DFT results

[DFT-HSE06] MgCdZnS3 (space group Cm): formation energy = -1.10 eV/atom
[DFT-r2SCAN] ordered Sn2SbTe2.5Se1.5 (space group P1): formation energy = -0.20 eV/atom
[DFT-PBEsol] BaAg2Zn2 (space group I4/mmm): formation energy = -0.18 eV/atom
[LDA+SOC] ScZrP2 (space group P4/mmm) (remark: doubtful: it includes the strain energy of another functional's geometry): formation energy = -1.54 eV/atom
[DFT-r2SCAN] BaFeRhP2 (space group I-4m2): formation energy = -0.92 eV/atom
[PET-OMat-S (machine-learned potential)] ordered Hf0.5Zr0.5VSe4 (space group C2/m), nanosheet, 1-layer (remark: doubtful: it includes the strain energy of another functional's geometry): formation energy = -0.96 eV/atom
[DFT-PBEsol] Sr2Au3Ag (space group Fmmm): formation energy = -0.58 eV/atom
[WC] Nb3WRh4Ni8 (space group I4/mmm) (remark: doubtful: it includes the strain energy of another functional's geometry): formation energy = -0.29 eV/atom